compound  symmetry  method  remark  result
BaAgO2 (barium silver oxide)  P4/mmm  OFR2  -  density of states within about 0.2 eV of the Fermi level 0.155 states/eV per atom; mean Fermi velocity 8.435 10⁵ m/s
AgBSe2  C2/m  HSE06  -  volume 21 Å³/atom
ordered W0.5Mo0.5Si  P4mm  MS-B86bl  -  volume 14 Å³/atom
Hg2Pb5S4Se3  R3m  LDA  doubtful: it includes the strain energy of another functional's geometry  formation energy -0.4 eV/atom
MgInAlTe4  I-4  PET-OMat-S (machine-learned potential)  -  volume 35 Å³/atom
CdCl2H2O2Pb  P3m1  rev-vdW-DF2  -  mean electron effective mass 0.33 m_e
FeRu2Al intermetallic  R-3m  r2SCAN  -  density 9.034 g/cm³; mean distance to the nearest neighbour 2.570 Å; lattice constant a 4.196 Å; lattice constant c 10.31 Å; mean distance from the Fe site to its 8 nearest neighbours 2.572 Å
Ti2ZnIn intermetallic  P4/mmm  PET-MAD-S 1.6 (machine-learned potential)  -  lowest optical phonon at the zone centre (negative if imaginary) 133.5 cm⁻¹